* a regular Si-O bond near the interface of nitrided SiO2 on Si(001), 0.9 Å into the amorphous SiO2 from interface 1, total charge 0, reaction: among the atoms of Si-O + H2, a step that breaks H-H and forms Si-H and O-H: RPBE (remark: one path at one site in one model; a more direct path may be much lower; a higher saddle may be missing; not checked against measurements) forward barrier 2.91 eV, reverse barrier 0.52 eV